Computed values

[r2SCAN shifted to the HSE06 gap] CdIrTeO6 [P-31c]: direct absorption coefficient at 589 nm = 22 per μm
[r2SCAN shifted to the HSE06 gap] OsLi8O6 [P-1]: direct absorption coefficient at 589 nm = 4.1 per μm
[r2SCAN+rVV10 shifted to the HSE06 gap] Tl2TiS4 [Pbca]: direct absorption coefficient at 589 nm = 4.4 per μm
[r2SCAN+rVV10 shifted to the HSE06 gap] Cs2TiI4Cl2 [C2/m]: direct absorption coefficient at 589 nm = 6.8 per μm
[r2SCAN+U shifted to the HSE06 gap] V2LaSr3O8 [Amm2]: direct absorption coefficient at 589 nm = 36 per μm
[r2SCAN+rVV10 shifted to the HSE06 gap] C4H4N2O10V4Zn [Cmcm]: direct absorption coefficient at 589 nm = 19 per μm
[r2SCAN+rVV10 shifted to the HSE06 gap] Nb2S2IBr [Imm2]: direct absorption coefficient at 589 nm = 25 per μm
[r2SCAN shifted to the HSE06 gap] SrAgC2O6 [C2/c]: direct absorption coefficient at 589 nm = 32 per μm
[r2SCAN shifted to the HSE06 gap] ordered Rb1.5Na0.5BO3 [P-3m1]: direct absorption coefficient at 589 nm = 32 per μm
[r2SCAN+rVV10 shifted to the HSE06 gap] Dy2SiAt2 [R-3m] (remark: 4f levels left out): direct absorption coefficient at 589 nm = 30 per μm
[r2SCAN shifted to the HSE06 gap] Pu2Br2F3 [C2/m]: direct absorption coefficient at 589 nm = 8.1 per μm
[r2SCAN shifted to the HSE06 gap] PaSr2O4 [Pbam]: direct absorption coefficient at 589 nm = 7.4 per μm